According to PBEsol, hexagonal CuY₃Mg₃Si₂ in P6̄2m has a volume of 20.6 Å³ per atom. At the MS2 level, a neutral Cd interstitial in KAgCdS2 in P2/c (30-atom cell, from the pure elements) (remark: doubtful: it includes the strain energy of another functional's geometry) shows a defect formation energy of 1.91 eV.